Computed values

When C2H4* + O* → CH2CH* + OH* on Mo(111) is calculated with optB88-vdW//rev-vdW-DF2 (remark: the same calculation in rev-vdW-DF2 missed its lab check), the ΔE‡ from the separately adsorbed reactants is 1.17 eV.
We ran r²SCAN on Pca21-phase HfO2 with W on 6.25% and vacancies on 3.12% of the cation sites, the vacancies compensating the dopant charge (stress-free, one quasi-random Hf29W2O64 cell, uniform polarization reversal through the tetragonal structure) (remark: the same calculation in r2SCAN+rVV10 missed its lab check; the tetragonal structure is distorted; real films switch at far lower fields) and found that its intrinsic E_c from the steepest slope of the path (forward) is 11.5 MV/cm and its backward intrinsic coercive field (maximum-slope estimate from the switching path) is 12.3 MV/cm.
When a surface Co atom (bonded to H and 9 Co; level with the adsorbate-free surface's top heavy atom; one of 2 alike) beside reacted PhSH (split into C6H5S (on Co) and H (on Co)) on pristine Co(0001) (coverage 1.19 per nm²) is calculated with r2SCAN+rVV10 (remark: other products may be lower), the d(Co–H) is 1.71 Å, the smallest bonded Co–Co distance is 2.40 Å and the length of the longest cobalt–cobalt bond is 2.47 Å.
We ran PBEsol on r2SCAN+rVV10 geometries on a substrate-free Hf0.5Zr0.5O2 film 8 cation layers thick, cut parallel to the (-101) plane of the monoclinic P21/c crystal (Hf and Zr in alternate planes, with 1 H2O taken up on each face per 35 Å² cell) (remark: the same calculation in r2SCAN+rVV10 missed its lab check) and found that its surface energy γ (mean of both faces, relative to the crystal and free H2O at 0 K) is 0.7 J/m² and its mean H2O uptake energy per molecule, relative to the adsorbate-free film (negative if downhill) is -1.621 eV.
When a carbon-for-oxygen substitution (CO) in cassiterite (SnO2) (charge -1, spin 1/2, about C2v symmetry, nucleus: O with 3 Sn at 2.07 Å, 3.42 Å from the atom with the most spin, mean of 2 alike) is calculated with HSE, the ¹⁷O A-tensor eigenvalue of smallest magnitude is -0.67 MHz, the intermediate-magnitude principal value of the ¹⁷O hyperfine tensor is -0.75 MHz, the ¹⁷O A-tensor eigenvalue of largest magnitude is -4.36 MHz and the core spin-polarisation contribution to A_iso(¹⁷O) is 0.77 MHz.
We ran harmonic transition-state theory on RPBE//rev-vdW-DF2 on the reaction Ni(CH3N(CH3)CHCH(CH3)O)(dmap)* → Ni(dmap)* + CH3N(CH3)CHCH(CH3)O* on Si-terminated NiSi2(111) (dmap: 1-dimethylamino-2-propoxide) (remark: an earlier saddle may be higher) and found that its log10 of the rate constant of the forward reaction in s⁻¹ at 200 °C is 13.0, its log10 of the rate constant of the forward reaction in s⁻¹ at 300 °C is 13.1, its log10 of the rate constant of the forward reaction in s⁻¹ at 400 °C is 13.1 and its log10 k_b (s⁻¹ per site, unit coverages) at 300 °C is -2.8.
We ran LAK on ZrOsGe in P-62m (r2SCAN structure) and found that its ballistic conductance per unit area across the (0001) plane is 0.731 ×10¹⁵ S/m², its ballistic conductance per unit area across the (10-10) plane is 0.247 ×10¹⁵ S/m², its ballistic conductance per unit area across the (11-20) plane is 0.247 ×10¹⁵ S/m² and its ballistic conductance per unit area across the (10-11) plane is 0.648 ×10¹⁵ S/m².
When three-step thermal ALD of PtSi (Pt(CH3)2(CO)2/Si2Cl6/H2) on the Si termination of PtSi(011) (axis convention b < a < c) (doses: 10 Pa for 2 s then 100 Pa for 10 s then 100 Pa for 10 s, with 5 s purges) is calculated with a mean-field microkinetic model on r2SCAN+rVV10//rev-vdW-DF2 (worse than guessing on published processes) (remark: this model missed its lab check; growth from the precursor alone may be false; the model has no sink for the precursor's carbon, so any that stays limits growth; saturation is unsure, as dense layers rebuild the surface; no growth of PtSi, with solid SiC favoured; that may be false, as this functional puts deposition too far uphill), the net Pt GPC at 100 °C is 0.00 atoms/nm² and the net Si GPC at 100 °C is 0.00 atoms/nm².
When F⁺ fragment ion production via e⁻ + MoF3(NH2) → MoF2(NH2) + F⁺ + 2e⁻ in the gas phase is calculated with PBE0-D3(BJ)//ωB97X-D3(BJ) (remark: not checked against measurements), the E_th (thermochemical, 0 K) is 21.92 eV.
We ran r2SCAN+rVV10 on a 3-monolayer-thick InSe film stacked AbbA/BccB/CaaC from bottom to top (sites lettered from the bottom, anions in capitals, doped by two symmetric gates, carriers at 300 K, atoms held fixed) (remark: not checked against measurements) and found that its proportion of carriers residing in layer 1 from the bottom for a total sheet hole density of 3×10¹³ cm⁻² is 0.29, its proportion of carriers residing in layer 2 from the bottom for a total sheet hole density of 3×10¹³ cm⁻² is 0.43, its proportion of carriers residing in layer 3 from the bottom for a total sheet hole density of 3×10¹³ cm⁻² is 0.28, its proportion of carriers residing in layer 1 from the bottom for a total sheet hole density of 1×10¹³ cm⁻² is 0.27, its proportion of carriers residing in layer 2 from the bottom for a total sheet hole density of 1×10¹³ cm⁻² is 0.47 and its proportion of carriers residing in layer 3 from the bottom for a total sheet hole density of 1×10¹³ cm⁻² is 0.26.
We ran PBE0-D3(BJ)/SMD//B3LYP-D4 with 12 explicit outer waters on the formation of [Ti(C7H5O2)(OH)3(H2O)2] and H2O from [Ti(OH)4(H2O)2] and C7H6O2 in aqueous solution (ligand, in any protonation state: benzoate) (remark: not checked against measurements, and ωB97M-V/SMD's mean absolute error on binding constants is 1.8 log units) and found that its log10(K_eq) at T = 25 °C is 7.2.
We ran HSE06 on r2SCAN geometries on a Ga atom (bonded to 5 O at 1.82 to 2.13 Å) in amorphous InGaZnO4 of low density (5.53 g/cm³) (defect-free, quenched sample 6) (remark: such values missed their lab check; a learned potential made the glass; the sign means little, as η is near 1) and found that its C_Q(⁷¹Ga) is -21.9 MHz.
We ran ωB97X-D3(BJ) on gaseous C3F8⁻ (doublet, much stretched, anion of: octafluoropropane) (remark: the ion is at best metastable) and found that its minimum Hirshfeld atomic spin population ρ_s(C) is 0.05 and its highest C Hirshfeld spin population is 0.47.
We ran GGA-PBEsol on the Ba3Zr2O7 member of the Ruddlesden-Popper homologous series ((001) film at 0% biaxial strain, space group Cmcm, the ideal Ruddlesden-Popper cell's axes a ≤ b, single domain at 0 K and fixed strain) (remark: not checked against measurements; functionals give different space groups) and found that its relative permittivity normal to the film between −1 and +1 MV/cm is 25.7, its electric-field-induced polarisation normal to the film plane at 1 MV/cm is 2.19 μC/cm² and its ESD (1 MV/cm, field normal to film) is 1.09 J/cm³.
We ran transition-state theory with Eckart tunneling on PW6B95-D3(BJ)//ωB97X-D3(BJ) on the abstraction reaction WOF4 + H → WOF3 + HF in the gas phase (remark: not checked against measurements; strong spin-orbit coupling is left out) and found that its log10 of the bimolecular rate constant in cm³/(molecule·s) at 100 °C (high-pressure limit) is -17.0, its log10 of the bimolecular rate constant in cm³/(molecule·s) at 200 °C (high-pressure limit) is -16.0, its log10 of the bimolecular rate constant in cm³/(molecule·s) at 300 °C (high-pressure limit) is -15.1 and its log10 of the bimolecular rate constant in cm³/(molecule·s) at 400 °C (high-pressure limit) is -14.4.
We ran LDA on Y-substituted Al0.75Sc0.25N in the zinc blende structure, with an Y cation site fraction of 4.17% (stress-free, one quasi-random Al34Sc12Y2N48 cell) (remark: not checked against measurements) and found that its cell parameter a is 4.492 Å.
We ran B2GP-PLYP-D3(BJ)//ωB97X-D3(BJ) on the gas-phase dissociative electron attachment e⁻ + Mn(EtCp)2 → Mn(EtCp) + EtCp⁻ (remark: not checked against measurements; a ground state's spin is unsure) and found that its E_th (thermochemical, 0 K) is 1.16 eV.
We ran r²SCAN on interstitial O at the metastable form of the coincidence interface of Al3Sc(111) with N-terminated wurtzite AlN(000-1) (most stable interstitial site, one solute atom per 1.16 nm², matched at 4:13 surface cells, rotated by 13.9°, AlN strained by 3.2% and 3.2%) (remark: not checked against measurements; an idealized interface, with no sites tried inside the AlN; the clean interface may be only metastable) and found that its ΔE for moving the solute from an interstitial site in bulk Al3Sc to the segregation site (negative = downhill) is -2.13 eV.
When wurtzite Al0.83Sc0.17N with Gd on 4.17% of the cation sites (stress-free, one quasi-random Al38Sc8Gd2N48 cell) is calculated with r2SCAN+rVV10 (remark: this method missed its lab check), the thickness-extensional coupling factor squared, k_t² is 11.7 %.
We ran RPBE + a wind-force scattering model on the jump of one matrix silicon atom into an adjacent vacant silicon site in MoSi2 in I4/mmm (2.58 Å jump with fractional vector 0, 0, 0.33) (remark: the same calculation in r2SCAN missed its lab check; the scattering model may not suit this case; may be far off, as the crystal has few carriers; its sign is often wrong in transition metals) and found that its electron-wind coefficient K = Z*_wind ρ for current along the jump (negative for a push along the electron flow) is 32 μΩ-cm.
When the gas-phase dissociative ionization e⁻ + MoCp(allyl)(CO) → Mo(allyl)(CO)⁺ + Cp + 2 e⁻ is calculated with ωB97M-V//ωB97X-D3(BJ) (remark: not checked against measurements; a ground state's spin is unsure), the E_th (thermochemical, 0 K) is 10.90 eV.
We ran r2SCAN+rVV10 on the reaction N-H* + SiH(NMe2)3 → N-Si(NMe2)3* + H2 (first ligand exchange) on β-Si3N4(0001) terminated with 6.0 NH2 and 6.0 NH groups per nm² (1.50 nm² cell) and found that its Si-N bond length of the newly formed bond in the product is 1.72 Å.
We ran r2SCAN+rVV10 on RuCp2 adsorbed on bare α-Al2O3(0001) (coverage 0.73 per nm², intact) and found that its slab deformation energy is 0.69 eV, its energy cost of distorting the adsorbate from its free geometry to its adsorbed geometry is 0.28 eV, its interaction energy of the deformed adsorbate and surface is -2.33 eV and its change in nonlocal dispersion energy on adsorption is -0.56 eV.
When Si substituting for Ge at an extrinsic stacking fault (ESF) on (111) in Ge in Fd-3m (charge 0) is calculated with r2SCAN (VASP) (remark: not checked against measurements; no larger than its uncertainty), the change in fault energy per 1% of sites, estimated for a dilute random solid solution is -0.2 mJ/m².
When SiH4 adsorbed on Si(100)-(2×1), with one NH2 and one H on each dimer, and every NH2 on the same side of the row (coverage 0.85 per nm², intact) is calculated with RPA@PBEsol//r2SCAN+rVV10 (remark: not checked against measurements), the binding energy to the surface (negative if bound) is -0.13 eV.
When the H–vacancy complex in Cu in Fm-3m (H next to 5 Cu) is calculated with r2SCAN+rVV10 on rescaled r2SCAN geometries, the binding energy of interstitial hydrogen to the vacancy excluding ZPE (positive for attraction) is 0.30 eV and the vacancy trap binding energy for the hydrogen interstitial (attraction positive, r2SCAN ZPVE included) is 0.30 eV.
We ran ωB97M-V//ωB97X-D3(BJ) on H atom elimination from InHCl2 upon gas-phase electron capture to leave the InCl2⁻ anion (remark: not checked against measurements) and found that its E_th (thermochemical, 0 K) is -0.42 eV.
When gaseous Co(acac) (name: (acetylacetonato)cobalt) is calculated with ωB97M-V//ωB97X-D3(BJ) (remark: not checked against measurements; not a one-electron transition, so may not be a spectrum's first strong band), the anion VDE is 0.57 eV.
We ran rev-vdW-DF2//r2SCAN+rVV10 on MoF6 adsorbed on a full inhibitor layer of bis(dimethylamino)dimethylsilane (bound by SiMe2(NMe2)2 → SiC4H12N* + C2H6N*; 1.3 per nm²) on bare W(110) surface (1.48 nm² cell) (remark: not checked against measurements) and found that its energy of molecular adsorption, with negative values meaning bound is -2.18 eV.
When gaseous AlC5H12N in the saturated vapor over solid Al2(C5H10N)2H4 (C5H10N has SMILES C1CC[N-]CC1) (molecular crystal, space group P21/c, 2 formula units per primitive cell) is calculated with r2SCAN-D4//rev-vdW-DF2 (remark: the same calculation in rev-vdW-DF2 missed its lab check on differences between like compounds; melting and decomposition are ignored; this method overstates metal-organics' vapor pressures, on average over tenfold; a very soft mode may overstate the entropy and pressure), the vapour-phase mole fraction at the temperature where the vapour pressure reaches 1 Torr is 1.5e-12.
When an O atom (bonded to 3 In and 1 Ga; 2.52 Å from the defect) at an O vacancy holding one H (charge -1; as H on metal; the missing O was bonded to 2 In and 2 Ga; nearest metals Ga at 1.8 Å, Ga at 2.2 Å, In at 2.3 Å, In at 2.3 Å and Ga at 3.4 Å) in amorphous 4:1:1 indium-gallium-zinc oxide is calculated with r²SCAN (remark: such values missed their lab check; a learned potential made the glass; the structure isn't a minimum in HSE06; it may ionize in a larger cell; metals trap two of the electrons, and in HSE06 such forms are almost never as stable as charge +1), the ¹⁷O quadrupolar coupling constant C_Q is 2.52 MHz and the η_Q is 0.43.
When In-doped wurtzite GaN with In on 33.3% of cation sites ((0001) film at +1% biaxial strain, one quasi-random Ga32In16N48 cell) is calculated with LDA (remark: not checked against measurements), the thickness-extensional coupling factor squared, k_t² is 3.5 %.